Simulation summary

According to r2SCAN, B on Ga's site next to Ca on Ga's site in wurtzite GaN (P63mc) (charge -1, Cs symmetry, local vibrational mode: the 3rd highest of 8 found about its light atoms, mostly of atoms other than the defect's B) (remark: the structure may be metastable in r2SCAN) has a proportion of the vibrational mode's kinetic energy carried by an N neighbour 1.56 Å away from the B of the defect (greater share of 2 such neighbours) of 0.31, a KE(N)/KE(mode) for N at 1.56 Å from defect B (lower ratio of 2 such atoms) of 0.31, a fraction of the mode's kinetic energy on one N atom 1.46 Å from the defect B atom of 0.23 and a fraction of the mode's kinetic energy localized on the defect's B atom of 0.06.

According to r2SCAN, the N-P pair (N_{Se}–P_{Se}) in 2H-tungsten diselenide (P6₃/mmc, #194) (2H polytype, at the measured lattice, charge 0, C1 symmetry, local vibrational mode: the 3rd highest of 7) has a fraction of the mode's kinetic energy localized on the defect's N atom of 0.96, a kinetic energy distribution (KED) fraction for one tungsten atom 2.02 Å from the defect's nitrogen of 0.02 and a vibration angle of the defect's N atom with respect to the c-axis of 75 degrees.